harmonic transition-state theory on rev-vdW-DF2 predicts that SiH3Cl* → SiH2Cl* + H* on CoSi2(111), Si-terminated, 1.8 PF3 nm⁻² precoverage (surface cell area 1.12 nm²) (remark: this method missed its lab check on clean surfaces' barriers; the saddle is mainly another motion than the bond's breaking; DFT didn't follow the whole path) has a log10(k_f/s⁻¹) at 200 °C of 7.0, a log10(k_f/s⁻¹) at 300 °C of 8.0, a log10(k_f/s⁻¹) at 400 °C of 8.7 and a log10 of the site-normalized backward rate constant in s⁻¹ at unit coverages, 300 °C of 1.6.
harmonic transition-state theory on RPBE//rev-vdW-DF2 gives the reaction CCO* → CO* + C* on Rh(100) a log10(k_f/s⁻¹) at 200 °C of 8.0, a log10(k_f/s⁻¹) at 300 °C of 8.8, a log10(k_f/s⁻¹) at 400 °C of 9.4 and a log10 of the site-normalized backward rate constant in s⁻¹ at unit coverages, 300 °C of -0.1.
harmonic transition-state theory on RPBE//rev-vdW-DF2 gives HCOOH* dissociation into HCO* and OH* on Cl-precovered Ru(0001) (5.9 Cl/nm²) (surface cell area 1.02 nm²) (remark: the barrier may be too high, as the path starts above the reactants' lowest state) a log10(k_f/s⁻¹) at 200 °C of -0.4, a log10(k_f/s⁻¹) at 300 °C of 1.8, a log10(k_f/s⁻¹) at 400 °C of 3.3 and a log10 of the site-normalized backward rate constant in s⁻¹ at unit coverages, 300 °C of 5.5.
harmonic transition-state theory on r2SCAN+rVV10//rev-vdW-DF2 gives CH3OH* dissociation into CH3* and OH* on F-precovered Mo(321) (10.8 F/nm²) (surface cell area 1.11 nm²) (remark: the same calculation in rev-vdW-DF2 missed its lab check on clean surfaces' barriers; a structure isn't fully relaxed) a log10(k_f/s⁻¹) at 200 °C of 7.8, a log10(k_f/s⁻¹) at 300 °C of 9.2, a log10(k_f/s⁻¹) at 400 °C of 10.3, a log10 of the site-normalized backward rate constant in s⁻¹ at unit coverages, 300 °C of -2.0 and a log₁₀ of the reaction probability per gas-surface collision at 300 °C, without blocking by the layer of -2.3.
harmonic transition-state theory on optB88-vdW//rev-vdW-DF2 gives AlF2_ads → AlF_ads + F_ads on aluminum-terminated Ni2Al3(10-11) (remark: the same calculation in rev-vdW-DF2 missed its lab check on barriers) a log10(k_f/s⁻¹) at 200 °C of 8.2, a log10(k_f/s⁻¹) at 300 °C of 9.0, a log10(k_f/s⁻¹) at 400 °C of 9.5 and a log10 of the site-normalized backward rate constant in s⁻¹ at unit coverages, 300 °C of 6.8.
harmonic transition-state theory on rev-vdW-DF2 gives the adsorbed-state dissociation Ru(CH2C(CH)CH2)* → Ru* + CH2C(CH)CH2* on RuAl(110) terminated by both Al and Ru (remark: this method missed its lab check on barriers; the barrier may be far too high, as the path may not begin at the reactant's lowest pose) a log10(k_f/s⁻¹) at 200 °C of 1.8, a log10(k_f/s⁻¹) at 300 °C of 3.7, a log10(k_f/s⁻¹) at 400 °C of 5.1 and a log10 of the site-normalized backward rate constant in s⁻¹ at unit coverages, 300 °C of 8.5.
harmonic transition-state theory on r2SCAN+rVV10//rev-vdW-DF2 gives *IrF2 + *H → *IrF + *HF on Ir(100) (remark: the same calculation in rev-vdW-DF2 missed its lab check on barriers) a log10(k_f/s⁻¹) at 200 °C, per site at unit coverages of 6.8, a log10(k_f/s⁻¹) at 300 °C, per site at unit coverages of 7.8, a log10(k_f/s⁻¹) at 400 °C, per site at unit coverages of 8.5 and a log10 of the site-normalized backward rate constant in s⁻¹ at unit coverages, 300 °C of 5.1.